Computed values

Q: What does hybrid DFT (HSE06) give for Nb on Si's site in 4H-SiC in P63mc (4H polytype, charge -1, spin 1, on the quasi-cubic site of Si, about C3v symmetry, nucleus: Nb with 5 C at 2.08 to 2.78 Å, part of the defect and with the most spin)?
A: The net spin on the atom (in its Voronoi cell) is 1.293 electrons, the net s spin on the atom (in its PAW sphere) is 0.011 electrons, the net p spin on the atom (in its PAW sphere) is 0.006 electrons and the net d spin on the atom (in its PAW sphere) is 1.177 electrons.

Q: What does DD-PBE0 on HSE06 geometries give for Ti_Hf–Sc_Hf in monoclinic hafnium oxide in P2₁/c (charge 0, spin 1/2, about C1 symmetry, nucleus: Hf with 7 O at 2.05 to 2.23 Å, 2.23 Å from the atom with the most spin) (remark: a lower, rearranged state exists)?
A: The net spin on the atom (in its Voronoi cell) is -0.012 electrons.

Task: estimate the DD-PBE0 on HSE06 geometries result for Hᵢ–Si_Ge in diamond-cubic germanium in Fd3̄m (at the measured lattice, charge 0, spin 1/2, about C3v symmetry, nucleus: Ge with 1 H at 1.74 Å and 3 Ge at 2.41 to 2.42 Å, with the most spin) (remark: this charge is never the stable one; probably depends on the cell's size).
Answer: net spin on the atom (in its Voronoi cell) 0.100 electrons

Task: estimate the DD-PBE0 on HSE06 geometries result for Oᵢ–Hf_Al in alpha-alumina in R3̄c (charge +2, spin 1/2, about C1 symmetry, nucleus: Hf with 7 O at 1.98 to 2.45 Å, part of the defect, 2.45 Å from the atom with the most spin).
Answer: net spin on the atom (in its Voronoi cell) -0.003 electrons

Q: What does hybrid DFT (HSE06) give for N_O–N_O in zircon-type ZrSiO₄ (charge +1, spin 1/2, about C1 symmetry, nucleus: Si with 3 O at 1.60 to 1.61 Å and 1 N at 1.78 Å, 1.78 Å from the atom with the most spin) (remark: a lower, rearranged state exists)?
A: The net spin on the atom (in its Voronoi cell) is 0.011 electrons, the net s spin on the atom (in its PAW sphere) is -0.002 electrons, the net p spin on the atom (in its PAW sphere) is -0.004 electrons and the net d spin on the atom (in its PAW sphere) is 0.005 electrons.

Task: estimate the DD-PBE0 on HSE06 geometries result for v_O–La_Hf in HZO in Pc (polar orthorhombic phase, Hf and Zr in alternate (001) planes, charge +2, spin 1/2, on the O site with 2 Hf and 1 Zr at a mean 2.11 Å, about C1 symmetry, nucleus: Hf with 7 O at 2.01 to 2.24 Å, 2.2 Å from the atom with the most spin) (remark: the defect's images may have set the spin's place).
Answer: net spin on the atom (in its Voronoi cell) -0.016 electrons

Q: What does DD-PBE0 on HSE06 geometries give for Sc_Al–Hf_Al in 2H-aluminum nitride (charge 0, spin 1/2, about C1 symmetry, nucleus: Sc with 4 N at 2.05 to 2.11 Å, part of the defect and with the most spin)?
A: The net spin on the atom (in its Voronoi cell) is 0.306 electrons.

Q: What does hybrid DFT (HSE06) give for Zr on La's site in hexagonal La2O3 in P-3m1 (charge 0, spin 1/2, about Cs symmetry, nucleus: La with 7 O at 2.37 to 2.78 Å, 3.53 Å from the atom with the most spin, mean of 2 alike) (remark: this charge is never the stable one)?
A: The net spin on the atom (in its Voronoi cell) is 0.024 electrons, the net d spin on the atom (in its PAW sphere) is 0.009 electrons and the net f spin on the atom (in its PAW sphere) is 0.004 electrons.

Q: What does DD-PBE0 on HSE06 geometries give for Ge_Si–Au_Si in diamond cubic silicon in Fd3̄m (charge 0, spin 3/2, about C3v symmetry, nucleus: Si with 4 Si at 2.35 to 2.36 Å, 5.91 Å from the atom with the most spin, mean of 3 alike) (remark: the ground state is unsure)?
A: The net spin on the atom (in its Voronoi cell) is 0.034 electrons.

Task: estimate the PBEsol on HSE06 geometries result for a Cr_Sn center in tetragonal rutile tin dioxide (charge +2, spin 1, about C2v symmetry, nucleus: Sn with 6 O at 2.05 to 2.13 Å, 3.16 Å from the atom with the most spin, mean of 2 alike).
Answer: net spin on the atom (in its Voronoi cell) 0.016 electrons

Q: What does PBEsol on HSE06 geometries give for a Ru_Ti center in rutile titanium dioxide in P4₂/mnm (charge +3, spin 1/2, about Cs symmetry, nucleus: Ti with 6 O at 1.88 to 2.14 Å, 3.68 Å from the atom with the most spin, mean of 4 alike)?
A: The net spin on the atom (in its Voronoi cell) is 0.004 electrons.

Task: estimate the hybrid DFT (HSE06) result for a Zr_Ga center in zinc-blende gallium phosphide (charge -1, spin 1, about Td symmetry, nucleus: Ga with 4 P at 2.35 to 2.36 Å, 7.72 Å from the atom with the most spin, mean of 12 alike).
Answer: net spin on the atom (in its Voronoi cell) 0.003 electrons

Task: estimate the hybrid DFT (HSE06) result for N on O's site next to Ti on Hf's site in HfSiO4 in I41/amd (charge 0, spin 1/2, about Cs symmetry, nucleus: Si with 3 O at 1.62 to 1.63 Å and 1 N at 1.73 Å, 1.73 Å from the atom with the most spin).
Answer: net spin on the atom (in its Voronoi cell) 0.015 electrons, net s spin on the atom (in its PAW sphere) -0.004 electrons, net p spin on the atom (in its PAW sphere) -0.004 electrons and net d spin on the atom (in its PAW sphere) 0.009 electrons

Task: estimate the PBEsol on HSE06 geometries result for F on N's site next to Mn on Ga's site in wurtzite GaN in P63mc (charge +1, spin 5/2, about Cs symmetry, nucleus: F with 3 Ga at 2.14 to 2.22 Å and 1 Mn at 2.29 Å, part of the defect, 2.29 Å from the atom with the most spin).
Answer: net spin on the atom (in its Voronoi cell) 0.075 electrons

Task: estimate the PBEsol on HSE06 geometries result for Cd on Si's site in zinc-blende SiGe in F-43m (an ordered alloy, charge -1, spin 1/2, about Cs symmetry, nucleus: Si with 4 Ge at 2.38 to 2.41 Å, 6.24 Å from the atom with the most spin) (remark: sensitive to the k-mesh).
Answer: net spin on the atom (in its Voronoi cell) 0.019 electrons

Task: estimate the PBEsol on HSE06 geometries result for a Te_O center in bixbyite indium oxide (charge +1, spin 1/2, about C1 symmetry, nucleus: Te with 1 O at 2.25 Å and 4 In at 2.55 to 3.06 Å, part of the defect and with the most spin) (remark: this charge is never the stable one).
Answer: net spin on the atom (in its Voronoi cell) 0.277 electrons

Task: estimate the PBEsol on HSE06 geometries result for a Nb_Si center in β-silicon nitride (charge 0, spin 1/2, about Cs symmetry, nucleus: Nb with 5 N at 1.94 to 2.76 Å, part of the defect and with the most spin).
Answer: net spin on the atom (in its Voronoi cell) 0.641 electrons

Q: What does PBEsol on HSE06 geometries give for Al_Y–Al_Y in C-type yttrium oxide (charge -1, spin 1/2, on the Y site with 6 O at a mean 2.28 Å and the Y site with 6 O at a mean 2.28 Å, about C1 symmetry, nucleus: Y with 6 O at 2.23 to 2.39 Å, 3.76 Å from the atom with the most spin)?
A: The net spin on the atom (in its Voronoi cell) is 0.161 electrons.

Task: estimate the r2SCAN on HSE06 geometries result for v_B–C_N in c-boron nitride (charge 0, spin 1, about C3v symmetry, nucleus: C with 3 B at 1.56 Å, part of the defect, 2.78 Å from the atom with the most spin).
Answer: net spin on the atom (in its Voronoi cell) -0.080 electrons

Q: What does hybrid DFT (HSE06) give for F_O–Cl_O in monoclinic zirconia (charge -1, spin 1/2, on the O site with 3 Zr at a mean 2.09 Å and the O site with 3 Zr at a mean 2.09 Å, about C1 symmetry, nucleus: Zr with 5 O at 2.11 to 2.27 Å, 1 F at 2.35 Å and 1 Cl at 2.41 Å, 4.52 Å from the atom with the most spin) (remark: this charge is never the stable one)?
A: The net spin on the atom (in its Voronoi cell) is -0.005 electrons and the net d spin on the atom (in its PAW sphere) is -0.005 electrons.

Task: estimate the hybrid DFT (HSE06) result for v_As–Si_As in zinc-blende gallium arsenide (charge +1, spin 1/2, about Cs symmetry, nucleus: Ga with 4 As at 2.45 to 2.47 Å, 4.02 Å from the atom with the most spin, mean of 2 alike) (remark: this charge is never the stable one).
Answer: net spin on the atom (in its Voronoi cell) 0.016 electrons, net s spin on the atom (in its PAW sphere) 0.004 electrons, net p spin on the atom (in its PAW sphere) 0.008 electrons and net d spin on the atom (in its PAW sphere) 0.002 electrons